Computed values

rev-vdW-DF2 gives Si-terminated IrSi(011) with adsorbed cyclo[CH₂CH₂CH₂CH₂CH₂CH₂CHCH] (axes b < a < c) (remark: this method missed its lab check) an adsorption energy (negative values indicate binding) of -1.42 eV and a formation energy with CH₄(g) and H₂(g) as reference states of 5.44 eV.
PBEsol on rescaled r²SCAN geometries predicts that an unsupported 1.24-nm-thick nanosheet with (111) faces, made of NiSi₂ in #225 (atomic layers: 12, termination: Si on Ni (both surfaces), as-cut outer layer spacing: 0.78 Å, adsorbate: F (ordered, top surface), coverage: 8 atoms/nm², temperature: 300 K, current direction: [12̄1]) (remark: not checked against measurements) has a ballistic conductance normalised to width of 7.02 G₀/nm, a G_ballistic/A of 0.437 ×10¹⁵ S/m², a ballistic conductance per area normalized to the bulk value of 0.718, a conductivity ratio σ/σ_bulk assuming equal, constant relaxation times of 0.652 and a ballistic conductance ratio G/G_clean (same crystallographic direction) of 0.819.
r²SCAN predicts that the recoil ejection of H from the surface of rearranged amorphous Si₃N₄ with F and NH (1.16 nm² slab at 0 K, outermost H launched along the outward normal, 1 bond to substrate N) (remark: not checked against measurements; a learned potential made the glass) has an energy required to fully detach neutral H without re-optimisation of any atomic positions of 5.05 eV.
PBEsol ΔSCF on r²SCAN+rVV10 geometries gives a surface Ru atom (bonded to 6 Al and 4 Ru, and to O of the adsorbate; level with the adsorbate-free surface's top heavy atom) beside intact adsorbed Si(OEt)4 on RuAl(110) (clean surface) (adsorption density 1.00 nm⁻²) (remark: its lab check passed, but had no case like this; at best metastable, as a reacted form is lower) a XPS chemical shift of Ru 3d5/2 from the substrate component of 0.06 eV.
transition-state theory on rev-vdW-DF2//r²SCAN+rVV10 predicts that the reaction O-H* + MoO2Cl2 → O-MoO2Cl* + HCl at a full inhibitor layer of tris(dimethylamino)(methyl)silane (bound by SiMe(NMe2)3 + H* → SiC5H15N2* + C2H7N; 1.8 per nm²) on OH-terminated amorphous Al₂O₃ (7.2 OH nm⁻²) (10 Pa gas pressure, 1.11 nm² cell) (remark: not checked against measurements; one patch of a glass that a learned potential made; other bonds change too; the slab has a lower form; with estimated vibrations) has a log₁₀ of the net reaction rate per surface site (s⁻¹) at 250 °C, side reactions ignored of -2.3, a log₁₀ of the net reaction rate per surface site (s⁻¹) at 400 °C, side reactions ignored of -2.0 and a log₁₀ of the net reaction rate per surface site (s⁻¹) at 550 °C, side reactions ignored of -1.8.
r²SCAN-D4//PBE0-D3(BJ) gives the gas-phase reaction SiH3N(C(CH3)(NCH3))(CH3) → CH3NC(CH3)NCH2 + SiH4 (remark: not checked against measurements) a ΔH_r(T = 298 K) of 175.5 kJ mol⁻¹.
r²SCAN predicts that the Hᵢ–Hᵢ center in GaAs (charge 0, Cs but nearly D2d symmetry, atom: one of the defect's two H, with 1 H as neighbours) has a maximum eigenvalue of the atom's 3×3 on-site Hessian block (all other atoms frozen) of 32.3 eV/Å², an intermediate principal value of the onsite force-constant tensor Φ_ii (all other atoms clamped) of 1.46 eV/Å², a smallest eigenvalue of the on-site force-constant matrix with all other atoms held fixed of 0.53 eV/Å² and a harmonic ZPE(H) − ZPE(D) of 57 meV.
rev-vdW-DF2 gives atomic H adsorbed on TiN(111), with a full layer of O in the places of the next N (coverage 1.08 per nm²) (remark: not checked against measurements; an idealized termination) an E_ads (negative for stable adsorption) of -2.49 eV and an E_ads (vs. ½ H₂) of -0.06 eV.
optB88-vdW//r²SCAN+rVV10 predicts that a full inhibitor layer of bis(dimethylamino)dimethylsilane (bound by SiMe2(NMe2)2 + H* → SiC4H12N* + C2H7N) on amorphous HfO2 with 6.7 OH per nm² (1.19 nm² cell, 1.7 molecules per nm²) (remark: r2SCAN+rVV10 missed its lab check on layers' densities and losses; one patch of a glass that a learned potential made; sensitive to the site; the full layer is bonded otherwise than a lone molecule) has an average ΔE of reaction per molecule of -1.39 eV and a reaction energy of putting back the most weakly held molecule of -1.38 eV.
PBE0-D3(BJ) predicts that the gas-phase reaction Sn(vinyl)4 → SnH(vinyl)3 + C2H2 has a size of the imaginary frequency along the reaction coordinate at the transition state of 442 cm^-1, a r‡(C···H), breaking of 1.291 Å, a r‡(Sn···C), breaking of 3.172 Å and a transition-state Sn-H bond length (bond being formed) of 1.903 Å.
r²SCAN+rVV10 predicts that wurtzite-type AlN with magnesium substituted on 16.7% and silicon on 16.7% of the cation sites (single-domain (0001) epitaxial film, 0% biaxial strain, alloy modeled by one Al₃₂Mg₈Si₈N₄₈ SQS) (remark: this method missed its lab check) has an out-of-plane d33,f of a substrate-clamped film of 4.16 pm/V.
GGA-PBEsol gives the close-packed ledge of type A, with a fourfold microfacet, on (111)-oriented surfaces of Ir in #225 (vicinal (223), 11.0 Å terraces, step height 1 ML, no reconstruction, avg. over Ir sites with CN = 9 for r_cut = 3.25 Å) an outward relaxation perpendicular to the vicinal surface relative to the bulk-terminated position of -0.07 Å, an average bond length change relative to bulk of -0.9 % and a mean energy of the filled d states (E_F set to zero) of -3.20 eV.